Crystal  Symmetry  System  Method  Remark  Result  lab value
cubic boron nitride (BN)  F$\bar{4}$3m  +2.4% [001] uniaxial strain  PET-OMAD-S (machine-learned potential)  -  lowest zone-center optical phonon frequency (negative if imaginary) 1003 cm⁻¹  -
ferroelectric lithium niobate  -  +2.4% [0001]/[1$\bar{1}$00] shear strain  DFT (r2SCAN)  -  lowest zone-center optical phonon frequency (negative if imaginary) 154.8 cm⁻¹; direction-averaged optical dielectric constant 4.891; isotropically averaged refractive index n(λ → ∞) 2.212  unstrained LiNbO3 (R3c): electronic permittivity = 4.5 (single crystal, at 1060 nm, square of refractive index at 1.06 um), refractive index = 2.2 (at 1550 nm)
In3Al3Sb2As4  P3m1  at 1 GPa  hybrid DFT (HSE06)  -  lowest zone-center optical phonon frequency (negative if imaginary) 31.02 cm⁻¹  -
orthorhombic TaW$_{3}$Ni$_{2}$  Fmm2  -  hybrid DFT (HSE06)  -  lowest zone-center optical phonon frequency (negative if imaginary) 44.30 cm⁻¹  -
monoclinic Cu$_{2}$Ga$_{2}$STe$_{3}$  C2  +1.8% [100]/[010] shear strain  PET-OMat-S+D3(BJ) (machine-learned potential)  -  lowest zone-center optical phonon frequency (negative if imaginary) 52.09 cm⁻¹  -
hexagonal Mg$_{3}$HgO$_{4}$  P$\bar{6}$m2  -  SevenNet-l3i5 (machine-learned potential)  -  lowest zone-center optical phonon frequency (negative if imaginary) -196.1 cm⁻¹  -
rhombohedral InAlPSb  R3m  +2.4% [1$\bar{1}$00] uniaxial strain  SOGGA  doubtful: differences from other cells or methods may come from unequal k-meshes, smearings or other settings  lowest zone-center optical phonon frequency (negative if imaginary) 26.61 cm⁻¹  -
tetragonal Ru$_{2}$GaAl  P4/mmm  -  MACE-MPA-0 (machine-learned potential)  -  lowest zone-center optical phonon frequency (negative if imaginary) 123.0 cm⁻¹  -